{"compound": "AuB", "space_group": "I4/mmm", "method": "DFT-HSE06", "DOS near EF (about ±0.2 eV) [states/eV per atom]": 0.217, "⟨vF⟩ [10⁵ m/s]": 11.85}